DFT results

Task: estimate the MS2 result for tetragonal Hf2CN in P4/mmm, no. 123 (1:1 superlattice).
Answer: density of states within about 0.4 eV of the Fermi level 0.218 states/eV per atom